TaNbMo2Se8, sheet
functional: PBEsol
remark: doubtful: it includes the strain energy of another functional's geometry
formation energy per atom: -0.71 eV atom⁻¹

CsK3Pt2C4 (#156)
functional: PBE
formation energy per atom: -0.13 eV atom⁻¹

ZrMo3Se3Te5 (#6), ultrathin sheet, 1L
functional: vdW-DF-C09
remark: doubtful: it includes the strain energy of another functional's geometry
formation energy per atom: -0.36 eV atom⁻¹

Cs6O2ICl (P-6m2)
functional: SevenNet-l3i5 (machine-learned potential)
formation energy per atom: -1.33 eV atom⁻¹